{"formula": "cubic perovskite BaMoO3", "sg": "Pm-3m", "case": "species: O2", "xc": "r²SCAN", "exothermicity of the O2 uptake reaction [eV per molecule]": 6.70, "first-step O2 uptake by mass [%]": 5.7}
{"formula": "orthorhombic La3ThAs4", "sg": "Cmmm", "case": "species: O2, start: crystal", "xc": "r²SCAN", "remark": "the crystal is unstable", "exothermicity of the O2 uptake reaction [eV per molecule]": 9.91}